Relaxed structures from a DFT study of Co at the Σ5 (001) twist grain boundary in fcc Ir

They can include metastable forms and reference structures, such as a clean host or a free molecule. Learned potentials proposed many of the starting structures, and made any amorphous part.

A periodic cell (1 Co and 139 Ir atoms, net moment 2.4 μB), relaxed in r2SCAN with the first 20 atoms held:
140
Lattice="6.0794 6.0794 0 -6.0794 6.0794 0 -1.2228 -2.4329 27.4378" pbc="T T T"
Ir -0.001 0.001 0.864
Ir -0.001 6.08 0.864
Ir -1.23 2.445 1.172
Ir 1.23 3.635 1.172
Ir -2.444 4.85 1.172
Ir 3.635 4.849 1.172
Ir -3.634 7.31 1.171
Ir 2.445 7.31 1.171
Ir -1.23 8.524 1.172
Ir 1.23 9.714 1.172
Ir -1.815 -0.624 26.271
Ir -0.621 1.839 26.271
Ir -3.026 3.052 26.274
Ir 3.053 3.052 26.274
Ir -5.492 4.243 26.271
Ir 0.587 4.243 26.271
Ir -1.815 5.455 26.271
Ir -0.621 7.919 26.271
Ir -4.259 6.686 26.572
Ir 1.82 6.686 26.572
Ir 0.606 1.811 3.001
Ir -3.039 3.04 3.041
Ir 3.04 3.04 3.042
Ir -0.604 4.269 3.003
Ir -4.266 5.473 3.003
Ir 1.814 5.473 3.003
Ir -1.811 6.686 3.003
Ir 4.269 6.686 3.003
Ir 0.606 7.89 3.002
Ir -0.604 10.347 3.002
Ir 0.001 0 4.942
Ir -1.203 2.434 4.942
Ir 1.205 3.645 4.942
Ir -2.432 4.875 4.942
Ir 3.646 4.875 4.942
Ir 0.001 6.08 4.941
Ir -3.643 7.284 4.942
Ir 2.436 7.285 4.942
Ir -1.203 8.515 4.942
Ir 1.207 9.725 4.942
Ir 0.624 1.821 6.864
Ir -3.038 3.04 6.864
Ir 3.041 3.04 6.864
Ir -0.62 4.257 6.865
Ir -4.256 5.458 6.865
Ir 1.822 5.458 6.865
Ir -1.819 6.701 6.864
Ir 4.258 6.701 6.864
Ir 0.624 7.902 6.864
Ir -0.621 10.338 6.865
Ir 0.002 0 8.784
Ir -1.204 2.429 8.791
Ir 1.205 3.644 8.787
Ir -2.428 4.874 8.791
Ir 3.646 4.876 8.787
Ir 0.002 6.079 8.784
Ir -3.643 7.282 8.787
Ir 2.431 7.285 8.79
Ir -1.201 8.514 8.787
Ir 1.208 9.729 8.791
Ir -1.812 0.607 10.723
Ir 0.611 1.81 10.732
Ir -3.037 3.039 10.687
Ir 3.042 3.039 10.69
Ir -0.605 4.267 10.725
Ir -4.265 5.472 10.723
Ir 1.812 5.47 10.73
Ir -1.808 6.689 10.731
Ir 0.609 7.893 10.725
Ir -0.607 10.35 10.732
Ir -1.228 2.441 12.555
Ir -4.844 3.64 12.555
Ir 1.243 3.635 12.56
Ir -2.441 4.847 12.555
Ir 3.634 4.838 12.56
Ir -3.629 7.32 12.562
Ir 2.447 7.311 12.557
Ir -1.237 8.525 12.561
Ir 0.005 -0.002 12.851
Ir 0.005 6.077 12.853
Ir -3.047 3.04 14.597
Co 3.034 3.038 14.624
Ir -0.594 1.812 14.894
Ir -5.502 4.267 14.892
Ir 0.588 4.262 14.88
Ir -1.818 5.495 14.889
Ir 4.257 5.485 14.879
Ir -4.27 6.676 14.879
Ir 1.804 6.666 14.888
Ir -0.606 7.897 14.883
Ir -2.436 1.221 16.718
Ir 1.236 2.43 16.705
Ir -1.231 3.651 16.714
Ir 2.424 4.842 16.707
Ir -3.659 4.857 16.718
Ir -2.44 7.316 16.708
Ir 1.22 8.507 16.717
Ir -1.247 9.728 16.701
Ir -0.005 0.002 16.757
Ir -0.005 6.081 16.757
Ir 3.033 3.039 18.646
Ir -1.843 -0.606 18.652
Ir -0.616 1.83 18.657
Ir -3.047 3.039 18.653
Ir -5.475 4.249 18.657
Ir 0.602 4.243 18.652
Ir -1.837 5.47 18.657
Ir -4.249 6.686 18.66
Ir 1.825 6.689 18.664
Ir -0.613 7.915 18.652
Ir -0.004 -0.008 20.584
Ir -2.429 1.225 20.577
Ir -4.874 2.42 20.577
Ir 1.204 2.424 20.576
Ir -1.223 3.657 20.57
Ir -3.655 4.863 20.577
Ir 2.427 4.864 20.575
Ir -0.004 6.072 20.584
Ir -2.432 7.304 20.575
Ir -1.222 9.733 20.568
Ir -1.825 -0.598 22.501
Ir -0.615 1.816 22.501
Ir -3.055 3.043 22.496
Ir 3.024 3.043 22.493
Ir -5.465 4.25 22.501
Ir 0.615 4.253 22.5
Ir -1.829 5.483 22.501
Ir -4.261 6.688 22.506
Ir 1.822 6.687 22.506
Ir -0.615 7.892 22.501
Ir 0.008 0.001 24.445
Ir -2.449 1.215 24.442
Ir -4.865 2.422 24.44
Ir 1.214 2.424 24.438
Ir -1.222 3.646 24.399
Ir -3.652 4.873 24.438
Ir 2.429 4.873 24.437
Ir 0.008 6.08 24.445
Ir -2.45 7.295 24.441
Ir -1.222 9.724 24.398

A slab (1 Co and 139 Ir atoms, net moment 2.6 μB), relaxed in r2SCAN with the first 20 atoms held:
140
Lattice="6.0794 6.0794 0 -6.0794 6.0794 0 0 0 38.07" pbc="T T F"
Ir -0.622 1.843 17.868
Ir -3.026 3.053 17.868
Ir 3.053 3.053 17.868
Ir 0.588 4.247 17.868
Ir -1.816 5.457 17.868
Ir 4.263 5.458 17.868
Ir -0.622 7.922 17.868
Ir 0.588 10.327 17.868
Ir -4.258 6.689 18.172
Ir 1.821 6.69 18.172
Ir -1.219 3.65 19.899
Ir -1.219 9.73 19.899
Ir 0.013 1.208 20.204
Ir 2.418 2.418 20.204
Ir -4.856 4.882 20.204
Ir 1.223 4.883 20.204
Ir -2.451 6.092 20.204
Ir 3.628 6.093 20.204
Ir 0.013 7.287 20.204
Ir 2.418 8.497 20.204
Ir -0.593 1.773 6.531
Ir -3.044 3.043 6.512
Ir 3.036 3.043 6.509
Ir 0.616 4.252 6.504
Ir -1.833 5.463 6.506
Ir 4.304 5.49 6.532
Ir -4.313 6.673 6.53
Ir 1.825 6.701 6.504
Ir -0.623 7.911 6.505
Ir 0.585 10.39 6.532
Ir 1.205 2.424 8.329
Ir -1.211 3.636 8.307
Ir -3.663 4.875 8.327
Ir 2.44 4.874 8.311
Ir -0.004 6.084 8.315
Ir -2.45 7.288 8.31
Ir 3.654 7.287 8.327
Ir 1.206 8.527 8.31
Ir -1.211 9.739 8.327
Co -0.003 0.005 8.352
Ir -0.61 1.818 10.247
Ir 4.261 5.476 10.247
Ir 0.602 10.346 10.247
Ir 3.036 3.042 10.253
Ir 0.605 4.259 10.254
Ir -1.829 5.473 10.253
Ir -4.269 6.688 10.253
Ir 1.821 6.691 10.259
Ir -0.613 7.905 10.254
Ir 3.036 9.121 10.254
Ir 1.205 2.432 12.18
Ir -1.221 3.65 12.172
Ir -3.646 4.868 12.181
Ir 2.437 4.865 12.179
Ir -0.002 6.075 12.182
Ir -2.439 7.307 12.179
Ir 3.644 7.305 12.18
Ir 1.206 8.513 12.18
Ir -1.22 9.73 12.173
Ir -0.002 12.154 12.173
Ir -0.612 1.817 14.095
Ir 3.025 3.045 14.099
Ir 0.62 4.258 14.093
Ir -1.823 5.479 14.093
Ir 4.254 5.485 14.096
Ir -4.259 6.688 14.1
Ir 1.817 6.694 14.098
Ir -0.618 7.894 14.094
Ir 3.025 9.125 14.098
Ir 0.614 10.334 14.095
Ir 1.214 2.424 16.036
Ir -1.218 3.65 15.995
Ir -3.652 4.876 16.036
Ir 2.427 4.878 16.036
Ir -6.072 6.083 16.036
Ir 0.007 6.083 16.035
Ir -2.447 7.296 16.037
Ir 3.633 7.297 16.036
Ir 1.213 8.504 16.036
Ir -1.219 9.73 15.995
Ir -1.826 1.838 22.036
Ir 0.594 3.042 22.036
Ir -3.033 4.258 22.036
Ir 3.046 4.258 22.036
Ir -0.613 5.462 22.036
Ir -1.825 7.918 22.036
Ir 0.595 9.122 22.036
Ir -0.613 11.542 22.036
Ir -4.259 6.69 22.076
Ir 1.82 6.69 22.077
Ir -0.014 1.216 23.976
Ir 2.426 2.444 23.975
Ir -1.219 3.65 23.971
Ir 1.215 4.856 23.976
Ir -2.424 6.085 23.976
Ir 3.655 6.085 23.976
Ir -0.014 7.295 23.976
Ir 2.426 8.524 23.975
Ir -1.219 9.73 23.971
Ir 1.215 10.935 23.975
Ir 0.603 3.035 25.891
Ir -3.042 4.265 25.891
Ir 3.038 4.265 25.891
Ir -0.604 5.473 25.891
Ir -4.259 6.69 25.899
Ir 1.82 6.69 25.899
Ir -1.834 7.907 25.891
Ir 4.245 7.907 25.891
Ir 0.604 9.114 25.891
Ir -0.604 11.552 25.891
Ir -0.004 1.219 27.821
Ir 2.429 2.434 27.82
Ir -1.219 3.65 27.815
Ir 1.212 4.866 27.82
Ir -2.435 6.082 27.821
Ir 3.645 6.082 27.821
Ir -0.004 7.298 27.821
Ir 2.429 8.514 27.82
Ir -1.219 9.73 27.815
Ir 1.212 10.945 27.82
Ir -1.825 1.826 29.76
Ir 0.604 3.044 29.759
Ir -3.043 4.256 29.76
Ir 3.037 4.256 29.759
Ir -0.614 5.474 29.76
Ir 5.466 5.474 29.76
Ir -4.259 6.69 29.761
Ir 1.82 6.69 29.761
Ir -1.825 7.906 29.76
Ir 0.604 9.123 29.759
Ir -0.002 1.218 31.576
Ir 2.428 2.434 31.576
Ir -1.219 3.65 31.578
Ir -4.866 4.866 31.576
Ir 1.213 4.866 31.576
Ir -2.436 6.082 31.576
Ir 3.643 6.082 31.576
Ir -0.003 7.297 31.576
Ir 2.428 8.514 31.576
Ir -1.219 9.73 31.578

A slab (1 Co and 139 Ir atoms, net moment 2.1 μB), relaxed in r2SCAN with the first 20 atoms held:
140
Lattice="6.0794 6.0794 0 -6.0794 6.0794 0 0 0 38.07" pbc="T T F"
Ir -0.622 1.843 17.868
Ir -3.026 3.053 17.868
Ir 3.053 3.053 17.868
Ir 0.588 4.247 17.868
Ir -1.816 5.457 17.868
Ir 4.263 5.458 17.868
Ir -0.622 7.922 17.868
Ir 0.588 10.327 17.868
Ir -4.258 6.689 18.172
Ir 1.821 6.69 18.172
Ir -1.219 3.65 19.899
Ir -1.219 9.73 19.899
Ir 0.013 1.208 20.204
Ir 2.418 2.418 20.204
Ir -4.856 4.882 20.204
Ir 1.223 4.883 20.204
Ir -2.451 6.092 20.204
Ir 3.628 6.093 20.204
Ir 0.013 7.287 20.204
Ir 2.418 8.497 20.204
Ir -0.617 1.828 6.494
Ir 3.03 3.045 6.494
Ir 0.599 4.258 6.494
Ir -1.833 5.475 6.494
Ir 4.246 5.475 6.494
Ir -4.265 6.691 6.492
Ir 1.815 6.691 6.492
Ir -0.617 7.908 6.494
Ir 3.03 9.124 6.494
Ir 0.599 10.338 6.494
Ir 1.209 2.435 8.309
Ir -1.225 3.652 8.307
Ir -3.659 4.868 8.309
Ir 2.421 4.868 8.309
Ir -0.009 6.085 8.309
Ir 6.071 6.085 8.309
Ir -2.441 7.297 8.309
Ir 3.638 7.297 8.309
Ir 1.209 8.515 8.309
Ir -1.225 9.731 8.307
Ir -0.616 1.827 10.248
Ir 3.031 3.043 10.248
Ir 0.6 4.26 10.248
Ir -1.832 5.476 10.248
Ir 4.247 5.476 10.248
Ir -0.616 7.906 10.249
Ir 3.031 9.122 10.248
Ir 0.6 10.339 10.248
Ir -4.264 6.691 10.254
Ir 1.815 6.691 10.254
Ir 1.202 2.434 12.178
Ir -1.223 3.651 12.171
Ir -3.648 4.868 12.178
Ir 2.431 4.868 12.178
Ir -0.006 6.076 12.179
Ir 6.074 6.076 12.178
Ir -2.441 7.306 12.178
Ir 3.639 7.306 12.179
Ir 1.202 8.514 12.179
Ir -1.223 9.731 12.171
Ir -0.616 1.817 14.095
Ir 3.023 3.046 14.095
Ir 0.613 4.256 14.095
Ir -1.828 5.484 14.096
Ir 4.251 5.484 14.095
Ir -4.262 6.691 14.1
Ir 1.818 6.691 14.1
Ir -0.616 7.897 14.095
Ir 3.023 9.125 14.095
Ir 0.613 10.335 14.095
Ir 1.212 2.425 16.034
Ir -1.221 3.65 15.995
Ir -3.654 4.877 16.035
Ir 2.426 4.877 16.035
Ir -6.073 6.083 16.035
Ir 0.006 6.083 16.035
Ir -2.448 7.297 16.036
Ir 3.631 7.297 16.036
Ir 1.212 8.504 16.035
Ir -1.221 9.73 15.995
Ir -1.826 1.838 22.037
Ir 0.593 3.043 22.032
Ir -3.033 4.258 22.038
Ir 3.045 4.259 22.037
Ir -0.614 5.463 22.037
Ir -1.827 7.918 22.037
Ir 0.594 9.122 22.033
Ir -0.615 11.542 22.037
Ir -4.26 6.69 22.077
Ir 1.821 6.691 22.077
Ir -0.016 1.215 23.976
Ir 2.423 2.446 23.976
Ir -1.219 3.65 23.972
Ir 1.213 4.857 23.976
Ir -2.426 6.085 23.975
Ir 3.653 6.085 23.977
Ir -0.015 7.296 23.977
Ir 2.425 8.525 23.975
Ir -1.222 9.73 23.971
Ir 1.213 10.935 23.976
Ir 0.602 3.036 25.889
Ir -3.043 4.265 25.892
Ir 3.029 4.27 25.895
Ir -0.605 5.475 25.894
Ir -4.262 6.689 25.902
Ir 1.822 6.699 25.903
Ir -1.837 7.909 25.893
Ir 4.25 7.905 25.895
Ir 0.602 9.115 25.889
Ir -0.609 11.545 25.895
Ir -0.008 1.222 27.819
Ir 2.427 2.433 27.821
Ir -1.222 3.654 27.815
Ir -4.867 4.866 27.82
Ir 1.212 4.864 27.819
Ir -2.437 6.083 27.824
Ir 3.642 6.083 27.83
Ir -0.01 7.3 27.822
Ir 2.423 8.513 27.818
Ir -1.219 9.733 27.813
Ir -1.823 1.832 29.755
Ir 0.601 3.046 29.757
Ir -3.038 4.274 29.765
Ir 3.029 4.254 29.755
Ir -0.629 5.482 29.764
Ir 5.467 5.47 29.753
Ir -4.248 6.685 29.766
Ir 1.814 6.697 29.755
Ir -1.835 7.89 29.766
Ir 0.602 9.125 29.758
Ir 0.008 1.209 31.565
Ir 2.426 2.442 31.57
Ir -1.223 3.646 31.571
Ir 1.198 4.878 31.565
Co -2.439 6.084 31.591
Ir 3.641 6.083 31.563
Ir 0.003 7.298 31.57
Ir 2.436 8.528 31.565
Ir -1.233 9.718 31.566
Ir 1.203 10.949 31.57

A slab (1 Co and 140 Ir atoms, net moment 2.9 μB), relaxed in r2SCAN with the first 20 atoms held:
141
Lattice="6.0794 6.0794 0 -6.0794 6.0794 0 0 0 38.07" pbc="T T F"
Ir -0.622 1.843 17.868
Ir -3.026 3.053 17.868
Ir 3.053 3.053 17.868
Ir 0.588 4.247 17.868
Ir -1.816 5.457 17.868
Ir 4.263 5.458 17.868
Ir -0.622 7.922 17.868
Ir 0.588 10.327 17.868
Ir -4.258 6.689 18.172
Ir 1.821 6.69 18.172
Ir -1.219 3.65 19.899
Ir -1.219 9.73 19.899
Ir 0.013 1.208 20.204
Ir 2.418 2.418 20.204
Ir -4.856 4.882 20.204
Ir 1.223 4.883 20.204
Ir -2.451 6.092 20.204
Ir 3.628 6.093 20.204
Ir 0.013 7.287 20.204
Ir 2.418 8.497 20.204
Ir -0.611 1.827 6.495
Ir -3.043 3.043 6.495
Ir 3.036 3.043 6.495
Ir 0.604 4.257 6.495
Ir -1.828 5.473 6.495
Ir 4.252 5.473 6.495
Ir -4.259 6.69 6.493
Ir 1.82 6.69 6.493
Ir -0.611 7.906 6.495
Ir 0.604 10.336 6.495
Ir -0.003 0.004 8.31
Ir 1.214 2.434 8.31
Ir -1.219 3.65 8.308
Ir -3.653 4.866 8.311
Ir 2.426 4.866 8.31
Ir -0.003 6.084 8.31
Ir -2.435 7.296 8.31
Ir 3.644 7.296 8.31
Ir 1.214 8.513 8.31
Ir -1.219 9.73 8.308
Ir -0.611 1.826 10.249
Ir 3.036 3.042 10.249
Ir 0.605 4.259 10.249
Ir -1.827 5.474 10.249
Ir 4.252 5.474 10.249
Ir -0.611 7.905 10.249
Ir 3.036 9.121 10.249
Ir 0.605 10.338 10.249
Ir -4.259 6.69 10.255
Ir 1.82 6.69 10.255
Ir 1.206 2.433 12.179
Ir -1.219 3.65 12.172
Ir -3.644 4.867 12.179
Ir 2.435 4.867 12.179
Ir -0.002 6.075 12.179
Ir -2.437 7.305 12.179
Ir 3.643 7.305 12.179
Ir 1.206 8.513 12.179
Ir -1.219 9.73 12.172
Ir -0.002 12.154 12.179
Ir -0.613 1.816 14.096
Ir 3.025 3.045 14.095
Ir 0.616 4.255 14.095
Ir -1.825 5.484 14.096
Ir 4.254 5.484 14.096
Ir -4.259 6.69 14.1
Ir 1.82 6.69 14.1
Ir -0.613 7.896 14.096
Ir 3.025 9.125 14.095
Ir 0.616 10.334 14.095
Ir 1.214 2.424 16.035
Ir -1.219 3.65 15.995
Ir -3.652 4.876 16.035
Ir 2.427 4.877 16.035
Ir -6.072 6.083 16.036
Ir 0.008 6.083 16.036
Ir -2.446 7.297 16.036
Ir 3.633 7.297 16.036
Ir 1.214 8.503 16.035
Ir -1.219 9.729 15.995
Ir -1.825 1.838 22.037
Ir 0.595 3.041 22.036
Ir -3.032 4.258 22.035
Ir 3.046 4.258 22.036
Ir -0.612 5.462 22.035
Ir -1.825 7.918 22.036
Ir 0.595 9.123 22.036
Ir -0.614 11.541 22.035
Ir -4.259 6.689 22.077
Ir 1.821 6.69 22.076
Ir -0.013 1.215 23.975
Ir 2.427 2.444 23.975
Ir -1.218 3.651 23.97
Ir 1.215 4.856 23.978
Ir -2.424 6.085 23.976
Ir 3.655 6.084 23.975
Ir -0.014 7.295 23.976
Ir 2.426 8.524 23.974
Ir -1.219 9.729 23.971
Ir 1.215 10.935 23.978
Ir 0.605 3.035 25.892
Ir -3.041 4.267 25.891
Ir 3.037 4.264 25.891
Ir -0.603 5.473 25.892
Ir -4.257 6.689 25.899
Ir 1.819 6.69 25.9
Ir -1.834 7.907 25.893
Ir 4.245 7.907 25.89
Ir 0.603 9.115 25.89
Ir -0.604 11.55 25.892
Ir 0.001 1.227 27.812
Ir 2.433 2.434 27.826
Ir -1.228 3.653 27.806
Ir 1.212 4.865 27.82
Ir -2.434 6.084 27.827
Ir 3.654 6.078 27.812
Ir -0.007 7.298 27.827
Ir 2.426 8.505 27.812
Ir -1.219 9.726 27.82
Ir 1.213 10.945 27.82
Ir -1.825 1.826 29.746
Ir 0.605 3.044 29.759
Ir -3.043 4.256 29.758
Ir 3.037 4.261 29.762
Ir -0.612 5.469 29.763
Ir 5.467 5.473 29.758
Ir -4.263 6.689 29.764
Ir 1.821 6.689 29.761
Ir -1.824 7.906 29.763
Ir 0.609 9.124 29.762
Ir -0.013 1.222 31.573
Ir 2.402 2.444 31.608
Ir -1.224 3.64 31.574
Ir -4.865 4.866 31.574
Ir 1.214 4.866 31.575
Ir -2.447 6.055 31.608
Ir 3.65 6.092 31.573
Ir 0.024 7.286 31.608
Ir 2.439 8.508 31.573
Ir -1.206 9.757 31.609
Co -1.826 7.906 33.152
